alpha-Al2O3, Sn atom occupying an Al lattice site (Sn_Al), charge 0, spin 1/2, about C3 symmetry by PBEsol on HSE06 geometries (remark: this charge is never the stable one) -> net spin on all the Al atoms 0.02 electrons, net spin on all the O atoms 0.61 electrons, net spin on all the Sn atoms 0.36 electrons
alpha-quartz SiO2, N-Al pair (N_O–Al_Si), charge +1, spin 1/2, about C1 symmetry by DD-PBE0 on HSE06 geometries -> net spin on all the Al atoms 0.00 electrons, net spin on all the N atoms 0.70 electrons, net spin on all the O atoms 0.29 electrons, net spin on all the Si atoms 0.01 electrons
wurtzite AlN [P63mc], vacancy of Al, charge 0, spin 3/2, about C3v symmetry by r²SCAN on HSE06 geometries -> net spin on all the Al atoms 0.01 electrons, net spin on all the N atoms 3.00 electrons
diamond cubic Si, vacancy-Al pair (V_Si–Al_Si), charge 0, spin 1/2, about C2h symmetry by PBEsol on HSE06 geometries (remark: sensitive to the k-mesh) -> net spin on all the Al atoms 0.03 electrons, net spin on all the Si atoms 0.97 electrons